Compound; Symmetry; Case; Method; Remark; Result
Sn2S3Se; Pmc21; sheet, 1 layer; PBE+D3(BJ); doubtful; ionization potential 6.21 eV
(10-10) WN surface; P6_3mc; film thickness 9.9 Å; PBE; -; density of states within about 0.4 eV of the Fermi level 0.589 states/eV per atom
(11-20) HfWC surface; P3m1; film thickness 6.2 Å; PBE; doubtful: it includes the strain energy of another functional's geometry; surface energy 3.03 J/m²
InGa4AlN6; P3m1; neutral missing gallium atom (site 1 of 4), supercell of 36 atoms; PBE; -; "mean outward shift of the defect site's first shell of neighbours 0.269 Å; largest shift of a host atom 0.283 Å"